Computed values

ScAl2InO6 (space group R3)
functional: DFT (r2SCAN)
remark: doubtful: it includes the strain energy of another functional's geometry
alloy formation enthalpy from the R3 parent compounds ScAl3O6 and ScIn3O6: 53.58 meV/atom